First-principles data

HSEsol gives orthorhombic Li2NaO9 (space group Imm2, #44) a density of states N(E) averaged over approximately E_F ± 0.4 eV of 0.195 states/eV per atom.
PBEsol+DMFT gives Mo2STe3 (space group P-3m1) (-2% biaxial strain in the (0001) plane) a max. long-lived d moment (PM state) of 0.032 μB and a maximum instantaneous local moment of a d shell of 1.770 μB.